crystal, space group, functional, result
Zr8Rh4PdCu3Sn8, P-4, r2SCAN, shear modulus 57 GPa; Young modulus 149 GPa
ordered Cd0.25Zn0.75O, P21, r2SCAN, E_f -1.51 eV atom⁻¹
Ni3B, Pnma, revTPSS, magnetic moment per atom 0.00 μ_B/atom
CdSc4HfAs6O24, Imm2, r2SCAN, crystal density 5.12 g/cm³; signed distance to the hull of all other phases (positive above) 16 meV atom⁻¹; atomization energy per atom 5.33 eV atom⁻¹